Calculated properties

the aqueous cleavage of the Si-O bond of Si(OSiH3)2(O⁻)-OSiH3 (a cluster model of SiO2 in an alkali) by HF2⁻, 3 further explicit waters, etchant at 1 mol/L, associative path by B3LYP-D4/C-PCM (remark: this method missed its lab check; continuum solvation is poor at so high a charge) -> G(top) − G(bottom) at 25 °C for the two points that set the ωB97M-V barrier 43.6 kJ mol⁻¹
the aqueous cleavage of the Si-H bond of SiH-H on an edge of a ten-atom cage cut from silicon and capped with H, as on a (100) face (a cluster model of silicon) by HF2⁻, 3 further explicit waters, etchant at 1 mol/L, associative path by B3LYP-D4/C-PCM (remark: this method missed its lab check) -> G(top) − G(bottom) at 25 °C for the two points that set the ωB97M-V barrier 103.5 kJ mol⁻¹
Ge-Si bond oxidation in an aqueous medium with H2SO5 as the oxidizing agent (SiGe represented by a Ge(SiH3)2(OH)-SiH3 cluster), +3 explicit H2O, [preassociated etchant] = 1 M, one-step oxidation by B3LYP-D4/C-PCM (remark: this method missed its lab check; ωB97M-V's barriers for Ge and SiGe are far above those from measured etch rates) -> G(top) − G(bottom) at 25 °C for the two points that set the ωB97M-V barrier 63.1 kJ mol⁻¹
the aqueous cleavage of the Zr-O bond of Zr(OH)F2-OZr(OH)3 (a cluster model of ZrO2) by F⁻, 3 further explicit waters, etchant at 1 mol/L, a path on which the metal first binds the new group by B3LYP-D4/C-PCM (remark: this method missed its lab check; the metal has fewer neighbors than in many solids, so may react far more easily than its film; the metal may hold too few waters; ωB97M-V's barriers on metals are below measured ones; forms with a further bridge, which can be much lower, were left out) -> G(top) − G(bottom) at 25 °C for the two points that set the ωB97M-V barrier 66.3 kJ mol⁻¹
aqueous cleavage of the Si-H bond of SiH2(CH3)-H (a cluster model of hydrogen-rich SiC or SiCO) by water, 3 additional explicit water molecules, pure water, direct pathway without an adduct by B3LYP-D4/C-PCM (remark: this method missed its lab check) -> G(top) − G(bottom) at 25 °C for the two points that set the ωB97M-V barrier 150.9 kJ mol⁻¹
Si–O bond cleavage in Si(C2H5)(CH3)2-OSiH3 (silylated oxide or low-k film cluster model) by HF2⁻ in aqueous solution, with 3 extra explicit water molecules and 1 M etchant, via an associative route by B3LYP-D4/C-PCM (remark: this method missed its lab check) -> G(top) − G(bottom) at 25 °C for the two points that set the ωB97M-V barrier 100.7 kJ mol⁻¹
the aqueous cleavage of the Si-Cl bond of Si(SiH3)3-Cl (a cluster model of silicon after a halogen's etch) by acid hydrolysis with H3O⁺, no further explicit waters, etchant at 1 mol/L, direct path with no adduct by B3LYP-D4/C-PCM (remark: this method missed its lab check; with so few waters the barrier may be far off) -> G(top) − G(bottom) at 25 °C for the two points that set the ωB97M-V barrier 171.5 kJ mol⁻¹
Si–Si bond cleavage in the silicon cluster model SiH(SiH3)F-SiH3 by OH⁻ in the presence of N(CH3)4⁺ in aqueous solution, associative mechanism, 3 additional explicit waters, preformed etchant complex at 1 mol/L by B3LYP-D4/C-PCM (remark: this method missed its lab check) -> G(top) − G(bottom) at 25 °C for the two points that set the ωB97M-V barrier 38.5 kJ mol⁻¹
aqueous oxidation of the Si-Ge bond of Si(OH)-Ge at a corner of a ten-atom cage cut from silicon and capped with H, as on a (111) face, with Si elsewhere (a cluster model of SiGe) by H2O2, stepwise oxidative pathway, 1 M etchant, 3 added explicit waters by B3LYP-D4/C-PCM (remark: this method missed its lab check; ωB97M-V's barriers for Ge and SiGe are far above those from measured etch rates) -> G(top) − G(bottom) at 25 °C for the two points that set the ωB97M-V barrier 84.4 kJ mol⁻¹
H2O, assisted by H3PO4, cleaving the Si-Si bond of Si(OH)F-Si in water on an edge of a ten-atom silicon cluster capped with H modelling a (100) surface, with 3 extra explicit water molecules and 1 M etchant, via an associative route by B3LYP-D4/C-PCM (remark: this method missed its lab check) -> G(top) − G(bottom) at 25 °C for the two points that set the ωB97M-V barrier 98.4 kJ mol⁻¹
aqueous reaction HfF3-OSi(OH)3 + HF (Hf–O cleavage, Hf silicate cluster model), 3 added explicit waters, c(etchant) = 1 mol/L, via initial addition of the new group to the metal by B3LYP-D4/C-PCM (remark: this method missed its lab check; the metal has fewer neighbors than in many solids, so may react far more easily than its film; the metal may hold too few waters; ωB97M-V's barriers on metals are below measured ones; forms with a further bridge, which can be much lower, were left out) -> G(top) − G(bottom) at 25 °C for the two points that set the ωB97M-V barrier 36.9 kJ mol⁻¹
aqueous cleavage of the Si-H bond of SiH-H on an edge of a ten-atom cage cut from silicon and capped with H, as on a (100) face (a cluster model of silicon) by HF with H3O⁺, direct mechanism with no adduct intermediate, 3 additional explicit waters, preformed etchant complex at 1 mol/L by B3LYP-D4/C-PCM (remark: this method missed its lab check) -> G(top) − G(bottom) at 25 °C for the two points that set the ωB97M-V barrier 119.8 kJ mol⁻¹
SiF3–OSi(OH)3 + H2O (aqueous Si–O cleavage, SiO2 cluster model), no further explicit solvent waters, etchant at 1 M, associative pathway by B3LYP-D4/C-PCM (remark: this method missed its lab check) -> G(top) − G(bottom) at 25 °C for the two points that set the ωB97M-V barrier 118.1 kJ mol⁻¹
the aqueous cleavage of the Si-N bond of Si(NH2)2(OH)-NH2 (a cluster model of silicon nitride) by OH⁻ with N(CH3)4⁺, 3 further explicit waters, etchant at 1 mol/L, its parts already together, associative path by B3LYP-D4/C-PCM (remark: this method missed its lab check; ωB97M-V's Si-N barriers are far below those from measured etch rates) -> G(top) − G(bottom) at 25 °C for the two points that set the ωB97M-V barrier 68.3 kJ mol⁻¹
aqueous cleavage of the Ge-O bond in Ge(GeH3)3-OGeH3 (cluster model of germanium's native oxide) by HF, with 3 extra explicit water molecules and 1 M etchant, via an associative route by B3LYP-D4/C-PCM (remark: this method missed its lab check; rough, as its top isn't a saddle) -> G(top) − G(bottom) at 25 °C for the two points that set the ωB97M-V barrier 60.3 kJ mol⁻¹
the aqueous cleavage of the Si-O bond of SiF3-OSi(OH)3 (a cluster model of SiO2) by F⁻, 1 further explicit water, etchant at 1 mol/L, associative path by B3LYP-D4/C-PCM (remark: this method missed its lab check; with so few waters the barrier may be far off) -> G(top) − G(bottom) at 25 °C for the two points that set the ωB97M-V barrier 85.4 kJ mol⁻¹
the aqueous cleavage of the Si-O bond of Si-OH at a bridgehead of the cage Si(OSiH2O)3SiH (a cluster model of SiO2) by H3PO4, 3 further explicit waters, etchant at 1 mol/L, associative path by B3LYP-D4/C-PCM (remark: this method missed its lab check) -> G(top) − G(bottom) at 25 °C for the two points that set the ωB97M-V barrier 55.7 kJ mol⁻¹
breaking of the Ge-Se bond in a cluster model of GeSe, GeH2(OH)-SeGeH3, on reaction with OH⁻ in the aqueous phase, direct reaction in 1 M etchant without forming an adduct, 3 extra explicit solvent waters by B3LYP-D4/C-PCM (remark: this method missed its lab check) -> G(top) − G(bottom) at 25 °C for the two points that set the ωB97M-V barrier 48.8 kJ mol⁻¹
rupture of the Hf-O bond in Hf(OH)3-OY(OH)2(H2O), a doped or mixed HfO2 cluster model, by HCl (aq), 3 more waters included explicitly, 1 mol dm⁻³ etchant with its components already associated, metal first takes up the new ligand by B3LYP-D4/C-PCM (remark: this method missed its lab check; the metal has fewer neighbors than in many solids, so may react far more easily than its film; the metal may hold too few waters; ωB97M-V's barriers on metals are below measured ones; forms with a further bridge, which can be much lower, were left out) -> G(top) − G(bottom) at 25 °C for the two points that set the ωB97M-V barrier 48.7 kJ mol⁻¹
aqueous-phase scission of the indium–nitrogen bond in InCl2(H2O)-NHIn(OH)2(H2O) (a molecular model for InN) by HF, 3 added explicit waters, c(etchant) = 1 mol/L, via initial addition of the new group to the metal by B3LYP-D4/C-PCM (remark: this method missed its lab check; the metal has fewer neighbors than in many solids, so may react far more easily than its film; the metal may hold too few waters; ωB97M-V's barriers on metals are below measured ones; forms with a further bridge, which can be much lower, were left out) -> G(top) − G(bottom) at 25 °C for the two points that set the ωB97M-V barrier 69.1 kJ mol⁻¹
the aqueous cleavage of the W-N bond of WO2(OH)-NHWO2OH (a cluster model of the oxidised surface of a nitride of W) by acid hydrolysis with H3O⁺, 3 further explicit waters, etchant at 1 mol/L, hydrolysis by B3LYP-D4/C-PCM (remark: this method missed its lab check; the metal has fewer neighbors than in many solids, so may react far more easily than its film; the metal may hold too few waters; ωB97M-V's barriers on metals are below measured ones; forms with a further bridge, which can be much lower, were left out) -> G(top) − G(bottom) at 25 °C for the two points that set the ωB97M-V barrier 34.3 kJ mol⁻¹
the aqueous cleavage of the Si-O bond of Si(OH)F2-OSiH3 (a cluster model of SiO2) by HF, 4 further explicit waters, etchant at 1 mol/L, associative path by B3LYP-D4/C-PCM (remark: this method missed its lab check) -> G(top) − G(bottom) at 25 °C for the two points that set the ωB97M-V barrier 38.6 kJ mol⁻¹
In(OH)2(H2O)–PH2 + H2O (aqueous In–P cleavage, InP cluster model), hydrolysis in pure water, 6 additional explicit water molecules by B3LYP-D4/C-PCM (remark: this method missed its lab check; the metal has fewer neighbors than in many solids, so may react far more easily than its film; the metal may hold too few waters; ωB97M-V's barriers on metals are below measured ones) -> G(top) − G(bottom) at 25 °C for the two points that set the ωB97M-V barrier 78.6 kJ mol⁻¹
breaking of the Ge-Si bond in a cluster model of SiGe, GeH2(SiH3)-SiH3, on reaction with OH⁻ in the aqueous phase, with 1 more explicit water and 1 M etchant, direct path bypassing any adduct by B3LYP-D4/C-PCM (remark: this method missed its lab check; with so few waters the barrier may be far off; ωB97M-V's barriers for Ge and SiGe are far above those from measured etch rates) -> G(top) − G(bottom) at 25 °C for the two points that set the ωB97M-V barrier 97.1 kJ mol⁻¹
aqueous Si–N bond cleavage in Si(NH2)(OH)2-NHSiH3 (Si3N4 cluster model) by H2O with the assistance of NH3, with 3 extra explicit water molecules and 1 M etchant, via an associative route by B3LYP-D4/C-PCM (remark: this method missed its lab check; ωB97M-V's Si-N barriers are far below those from measured etch rates) -> G(top) − G(bottom) at 25 °C for the two points that set the ωB97M-V barrier 50.4 kJ mol⁻¹
Ge–Ge bond breaking in Ge(OGeH3)(GeH3)2–GeH3 by OH⁻ in aqueous medium, a molecular model of germanium covered by its native oxide, direct reaction in 1 M etchant without forming an adduct, 3 extra explicit solvent waters by B3LYP-D4/C-PCM (remark: this method missed its lab check; ωB97M-V's barriers for Ge and SiGe are far above those from measured etch rates) -> G(top) − G(bottom) at 25 °C for the two points that set the ωB97M-V barrier 91.2 kJ mol⁻¹
aqueous cleavage of the Si-O bond of Si(OH)2-O in the ring Si(OH)2O(SiH2O) (a cluster model of strained SiO2) by HF2⁻ with NH4⁺, associative mechanism, 3 additional explicit waters, preformed etchant complex at 1 mol/L by B3LYP-D4/C-PCM (remark: this method missed its lab check) -> G(top) − G(bottom) at 25 °C for the two points that set the ωB97M-V barrier 21.3 kJ mol⁻¹
hydrolysis of the Si–N linkage of the SiF2-NH moiety in a ring-shaped silicon nitride model cluster, SiF2NH(SiH2NH)3, in water with H3O⁺ acting as the acid, with 3 extra explicit water molecules and 1 M etchant, via an associative route by B3LYP-D4/C-PCM (remark: this method missed its lab check; ωB97M-V's Si-N barriers are far below those from measured etch rates) -> G(top) − G(bottom) at 25 °C for the two points that set the ωB97M-V barrier 49.3 kJ mol⁻¹
aqueous-phase scission of the aluminum–arsenic bond in Al(OH)2(H2O)-AsH2 (a molecular model for AlAs) by HF, 3 added explicit waters, c(etchant) = 1 mol/L, via initial addition of the new group to the metal by B3LYP-D4/C-PCM (remark: this method missed its lab check; the metal has fewer neighbors than in many solids, so may react far more easily than its film; the metal may hold too few waters; ωB97M-V's barriers on metals are below measured ones) -> G(top) − G(bottom) at 25 °C for the two points that set the ωB97M-V barrier 43.2 kJ mol⁻¹
the aqueous oxidation of the Si-Si bond of Si(SiH3)(OH)2-SiH3 (a cluster model of silicon) by HO2⁻, 4 further explicit waters, etchant at 1 mol/L, multistep oxidation by B3LYP-D4/C-PCM (remark: this method missed its lab check) -> G(top) − G(bottom) at 25 °C for the two points that set the ωB97M-V barrier 48.7 kJ mol⁻¹
the aqueous oxidation of the Si-Si bond of SiH2(OH)-SiH3 (a cluster model of silicon) by H2O2 with F⁻, 3 further explicit waters, etchant at 1 mol/L, its parts already together, multistep oxidation by B3LYP-D4/C-PCM (remark: this method missed its lab check) -> G(top) − G(bottom) at 25 °C for the two points that set the ωB97M-V barrier 55.4 kJ mol⁻¹
the aqueous cleavage of the Ge-Ge bond of Ge(OH)3-GeH3 (a cluster model of germanium) by water (helped by H3PO4), 3 further explicit waters, etchant at 1 mol/L, associative path by B3LYP-D4/C-PCM (remark: this method missed its lab check; ωB97M-V's barriers for Ge and SiGe are far above those from measured etch rates) -> G(top) − G(bottom) at 25 °C for the two points that set the ωB97M-V barrier 165.6 kJ mol⁻¹